| formula | symmetry | system | theory | result |
|---|---|---|---|---|
| wurtzite BeO | - | Si in an interstitial position | the study of a defect (r2SCAN, against HSE06's band edges) | ΔH_f of the defect at E_F = E_VBM + E_g/2 in its most favorable growth limit 11.86 eV; midgap interstitial formation energy E_form relative to the elemental phase 11.86 eV |
| BeZnGe2As4 | I-42m | H in an interstitial position | the study of a defect (r2SCAN, against HSE06's band edges) | ΔH_f of the defect at E_F = E_VBM + E_g/2 in its most favorable growth limit 1.55 eV |